Simulation summary

| compound | system | theory | remark | result |
|---|---|---|---|---|
| c-silicon | Te on a lattice site neighboring an interstitial C atom, charge +2, C1 symmetry, local vibrational mode: the highest of 5, mainly a stretch of Si-C | DFT (r2SCAN) | - | harmonic frequency 867 cm-1; harmonic frequency calculated in the 64-atom host supercell with one k-point 878 cm-1; vibrational frequency in the harmonic approximation with the defect's C labelled as ¹³C rather than ¹²C 841 cm-1; harmonic wavenumber for ²⁸Si → ³⁰Si substitution at a site 1.80 Å from the C atom of the defect 861 cm-1 |
| α-cristobalite SiO2(101) with 4.9 single silanols per nm² | band of the bend of OH bonded to Hf (mixed with the torsion of OH bonded to Si; Hf-O stretch of OH bonded to Hf; one mode per cell) at the reacting site after the step Hf-O-H* + ZrCl4 → Hf-O-ZrCl3* + HCl (earlier: HfCl4 binds at O-H and loses Cl as HCl, then H2O replaces the grafted group's Cl with OH, releasing HCl (three times)), 1.6 nm² cell | r2SCAN+rVV10 | such values missed their lab check in r2SCAN+rVV10; the product may have lower forms | harmonic vibrational frequency 468 cm-1; vibrational wavenumber in the harmonic approximation with hydrogen exchanged for deuterium 361 cm-1 |